Calculated properties

EuCd2Sb2(0001) surface (space group P-3m1, trigonal), 14.9 Å slab by MS-B86bl -> spin polarization ratio near the Fermi energy 96.93 %, maximum site-projected spin moment 6.637 Bohr magnetons